DFT results

At the PBEsol on HSE06 geometries level, a Mg_Al-N_O pair in alpha-aluminum oxide (charge state +3, total spin 1/2, approximate point group C1) shows a net spin magnetization summed over all Al sites of 0.04 electrons, a net spin magnetization summed over all Mg sites of 0.01 electrons, a net spin magnetization summed over all N sites of 0.58 electrons and a net spin magnetization summed over all O sites of 0.38 electrons.
According to r²SCAN on HSE06 geometries, Ga on Al's site next to a vacancy of Al in wurtzite AlN (space group P63mc) (charge 0, spin 3/2, about Cs symmetry) has a net spin magnetization summed over all Al sites of 0.00 electrons, a net spin magnetization summed over all Ga sites of 0.00 electrons and a net spin magnetization summed over all N sites of 3.00 electrons.